Computed values

crystal	system	theory	remark	IR intensity per cell with the field normal to the surface [km/mol]
α-cristobalite SiO2(101) with 4.9 single silanols per nm²	band of the twist of CH2 bonded to two C (mixed with the rock of CH2 bonded to C and N; the lower in wavenumber of 2 such; one mode per cell) at the reacting site after the step O-H* + SiMe3(NC4H8) → O-SiMe2(NC4H8)* + CH4, 1.6 nm² cell	r²SCAN+rVV10	not checked against measurements; the product may have lower forms	0.3